DFT results

Within HISS + transition-state theory with a kT/h prefactor, a Si dangling bond (backed by three O) near the interface of SiO2 on Si0.5Ge0.5(001) strained to Si (3.6 Å into the amorphous SiO2 from interface 2, total charge 0, reaction: Si-H + HF → Si-F + H2) (remark: one path at one site in one model; not checked against measurements) is found to have a log10 of the ZPE-corrected reverse rate constant in s⁻¹ at 125 °C of -24.1 and a log10 of the ZPE-corrected reverse rate constant in s⁻¹ at 400 °C of -8.7.
Within HSE06 + transition-state theory with a kT/h prefactor, Ge_2Si≡Ge• near SiO2 on relaxed Si0.25Ge0.75(001) (0.5 Å into the Si0.25Ge0.75 from interface 2, total charge 0, reaction: Ge• + H2O → Ge-OH + H) (remark: one path at one site in one model; the bonds that change differ from those named; the released atom ends up bonded, not free; may include a change elsewhere in the stack; not checked against measurements) is found to have a log10 of the ZPE-corrected reverse rate constant in s⁻¹ at 125 °C of 3.5.
Within HISS + transition-state theory with a kT/h prefactor, the •Si≡Si3 defect near the HfSiO4/Si(001) interface (0.5 Å into the Si from interface 2, the lower (001) face of Si against HfSiO4, total charge 0, reaction: Si• + H2O → Si-OH + H) (remark: one path at one site in one model; the released atom ends up bonded, not free; an end point may not be fully relaxed; more than one step, with one saddle converged; not checked against measurements) is found to have a log10 of the ZPE-corrected reverse rate constant in s⁻¹ at 125 °C of -1.0 and a log10 of the ZPE-corrected reverse rate constant in s⁻¹ at 400 °C of 4.9.